1. InGaZnO4 (amorphous, quench rate = 270 K/ps), O atom (bonded to 1 Ga and 2 Zn; 3.48 Å from the defect) at interstitial H (charge -1; as a hydroxyl; nearest metals Zn at 2.4 Å, Zn at 2.5 Å, In at 2.7 Å, In at 2.8 Å and Ga at 3.2 Å): LAK on r2SCAN geometries (remark: such values missed their lab check; a learned potential made the glass; metals trap two of the electrons, and in HSE06 such forms are almost never as stable as charge +1) NQCC C_Q for ¹⁷O 4.55 MHz